DFT results

r²SCAN with HSE06 band edges run on WO3 (space group P21/c), Mg replacing W finished: ZPL energy for electron capture by the -3 charge state = 1.65 eV, lattice reorganization energy λ (e⁻ capture, initial q = -3) = 1.12 eV, ⟨ħω⟩ (e⁻ capture, initial q = -3) = 52 meV, lower limit of the Huang-Rhys parameter for electron capture at q = -3 = 21.5, classical nonradiative multiphonon (NMP) barrier for electron capture in charge state -3 = 0.06 eV
r²SCAN with HSE06 band edges run on cubic SrTiO3 (space group Pm-3m), Co on Ti's site (remark: this method missed its lab check on levels) finished: ZPL energy for electron capture by the 0 charge state = 2.15 eV, lattice reorganization energy λ (e⁻ capture, initial q = 0) = 0.71 eV, ⟨ħω⟩ (e⁻ capture, initial q = 0) = 77 meV, lower limit of the Huang-Rhys parameter for electron capture at q = 0 = 9.2, classical nonradiative multiphonon (NMP) barrier for electron capture in charge state 0 = 0.74 eV, emission linewidth at 300 K for electron capture by the 0 charge state = 0.58 eV
HSE06 run on α-Si3N4 (space group P31c), Zr on Si's site, on the 6c site with 4 N neighbours at a mean 1.74 Å finished: ZPL energy for hole capture by the -1 charge state = 4.93 eV, relaxation energy E_rel (hole capture, initial charge -1) = 0.86 eV, mean energy of the phonons coupled to hole capture by a centre of charge -1 = 88 meV, lower bound on the Huang–Rhys factor S for hole capture in charge state -1 = 9.7, crossing-point barrier for nonradiative multiphonon hole capture by the center in charge state -1 = 4.84 eV, E_em (radiative h⁺ capture, initial charge -1) = 4.07 eV
r²SCAN with HSE06 band edges run on GeSi3 (space group P-4m2), Ta interstitial defect, atomically ordered alloy (remark: a lower state may be missing; this method missed its lab check on levels) finished: ZPL energy for hole capture by the 0 charge state = 0.51 eV, relaxation energy E_rel (hole capture, initial charge 0) = 0.09 eV, emission FWHM at 300 K for hole capture in charge state 0 = 0.16 eV
DD-RSH-CAM run on rhombohedral BaTiO3, Cr interstitial defect (remark: a lower state may be missing; this method missed its lab check on levels) finished: ZPL energy for electron capture by the +3 charge state = 3.24 eV, lattice reorganization energy λ (e⁻ capture, initial q = +3) = 1.09 eV, ⟨ħω⟩ (e⁻ capture, initial q = +3) = 79 meV, lower limit of the Huang-Rhys parameter for electron capture at q = +3 = 13.9, classical nonradiative multiphonon (NMP) barrier for electron capture in charge state +3 = 1.05 eV, luminescence band maximum for radiative capture of an electron by the defect with charge +3 = 2.14 eV
DD-RSH-CAM run on zircon (ZrSiO4), Au replacing Si finished: ZPL energy for hole capture by the -2 charge state = 4.12 eV, relaxation energy E_rel (hole capture, initial charge -2) = 1.09 eV, mean energy of the phonons coupled to hole capture by a centre of charge -2 = 71 meV, crossing-point barrier for nonradiative multiphonon hole capture by the center in charge state -2 = 2.11 eV, E_em (radiative h⁺ capture, initial charge -2) = 3.03 eV, emission FWHM at 300 K for hole capture in charge state -2 = 0.70 eV
r²SCAN with HSE06 band edges run on GaAl7N8 (space group Cm), Fe replacing Ga, atomically ordered alloy (remark: this method missed its lab check on levels) finished: ZPL energy for hole capture by the -1 charge state = 3.68 eV, relaxation energy E_rel (hole capture, initial charge -1) = 0.61 eV, mean energy of the phonons coupled to hole capture by a centre of charge -1 = 85 meV, lower bound on the Huang–Rhys factor S for hole capture in charge state -1 = 7.3, crossing-point barrier for nonradiative multiphonon hole capture by the center in charge state -1 = 3.82 eV, emission FWHM at 300 K for hole capture in charge state -1 = 0.56 eV
r²SCAN with HSE06 band edges run on MgO (space group Fm-3m), Pb on Mg's site finished: ZPL energy for electron capture by the +1 charge state = 3.39 eV, lattice reorganization energy λ (e⁻ capture, initial q = +1) = 1.14 eV, ⟨ħω⟩ (e⁻ capture, initial q = +1) = 85 meV, lower limit of the Huang-Rhys parameter for electron capture at q = +1 = 13.4, classical nonradiative multiphonon (NMP) barrier for electron capture in charge state +1 = 1.11 eV, emission linewidth at 300 K for electron capture by the +1 charge state = 0.76 eV
r²SCAN with HSE06 band edges run on monoclinic ZrO2 (space group P21/c), Fe interstitial defect (remark: a lower state may be missing) finished: ZPL energy for electron capture by the +3 charge state = 3.03 eV, lattice reorganization energy λ (e⁻ capture, initial q = +3) = 0.83 eV, ⟨ħω⟩ (e⁻ capture, initial q = +3) = 69 meV, lower limit of the Huang-Rhys parameter for electron capture at q = +3 = 12.1, classical nonradiative multiphonon (NMP) barrier for electron capture in charge state +3 = 1.47 eV, emission linewidth at 300 K for electron capture by the +3 charge state = 0.60 eV
r²SCAN with HSE06 band edges run on Si, Ti interstitial defect (remark: a lower state may be missing) finished: ZPL energy for hole capture by the 0 charge state = 0.91 eV, relaxation energy E_rel (hole capture, initial charge 0) = 0.05 eV, emission FWHM at 300 K for hole capture in charge state 0 = 0.12 eV
DD-RSH-CAM run on ferroelectric LiNbO3, In replacing Li finished: ZPL energy for hole capture by the +1 charge state = 5.12 eV, relaxation energy E_rel (hole capture, initial charge +1) = 0.84 eV, mean energy of the phonons coupled to hole capture by a centre of charge +1 = 95 meV, lower bound on the Huang–Rhys factor S for hole capture in charge state +1 = 8.8, crossing-point barrier for nonradiative multiphonon hole capture by the center in charge state +1 = 5.46 eV, E_em (radiative h⁺ capture, initial charge +1) = 4.28 eV
r²SCAN+rVV10 with HSE06 band edges run on InP, Nb replacing In finished: ZPL energy for electron capture by the +1 charge state = 0.76 eV, lattice reorganization energy λ (e⁻ capture, initial q = +1) = 0.15 eV, ⟨ħω⟩ (e⁻ capture, initial q = +1) = 28 meV, lower limit of the Huang-Rhys parameter for electron capture at q = +1 = 5.2, classical nonradiative multiphonon (NMP) barrier for electron capture in charge state +1 = 0.63 eV, emission linewidth at 300 K for electron capture by the +1 charge state = 0.22 eV
DD-RSH-CAM run on BN (space group F-43m), Ti on B's site (remark: this method missed its lab check on levels) finished: ZPL energy for hole capture by the 0 charge state = 3.61 eV, relaxation energy E_rel (hole capture, initial charge 0) = 0.53 eV, mean energy of the phonons coupled to hole capture by a centre of charge 0 = 132 meV, lower bound on the Huang–Rhys factor S for hole capture in charge state 0 = 4.0, crossing-point barrier for nonradiative multiphonon hole capture by the center in charge state 0 = 4.44 eV, E_em (radiative h⁺ capture, initial charge 0) = 3.08 eV
DD-RSH-CAM run on monoclinic As2Se3 (space group P21/c), C replacing As, 4e site, 3-fold Se coordination, ⟨d⟩ = 2.42 Å (remark: this method missed its lab check on levels) finished: ZPL energy for hole capture by the -1 charge state = 1.59 eV, relaxation energy E_rel (hole capture, initial charge -1) = 0.21 eV, mean energy of the phonons coupled to hole capture by a centre of charge -1 = 35 meV, crossing-point barrier for nonradiative multiphonon hole capture by the center in charge state -1 = 2.33 eV, E_em (radiative h⁺ capture, initial charge -1) = 1.38 eV, emission FWHM at 300 K for hole capture in charge state -1 = 0.26 eV
r²SCAN+rVV10 with HSE06 band edges run on 2H-MoSe2 (space group P63/mmc), interstitial B (remark: a lower state may be missing; a charge may not be stable) finished: ZPL energy for hole capture by the -1 charge state = 0.78 eV, relaxation energy E_rel (hole capture, initial charge -1) = 0.31 eV, mean energy of the phonons coupled to hole capture by a centre of charge -1 = 46 meV, lower bound on the Huang–Rhys factor S for hole capture in charge state -1 = 6.8, crossing-point barrier for nonradiative multiphonon hole capture by the center in charge state -1 = 0.17 eV, emission FWHM at 300 K for hole capture in charge state -1 = 0.33 eV
DD-RSH-CAM run on Si2ON2 (space group Cmc21), S on O's site finished: ZPL energy for electron capture by the +1 charge state = 6.93 eV, lattice reorganization energy λ (e⁻ capture, initial q = +1) = 1.15 eV, ⟨ħω⟩ (e⁻ capture, initial q = +1) = 70 meV, lower limit of the Huang-Rhys parameter for electron capture at q = +1 = 16.4, classical nonradiative multiphonon (NMP) barrier for electron capture in charge state +1 = 7.25 eV, luminescence band maximum for radiative capture of an electron by the defect with charge +1 = 5.78 eV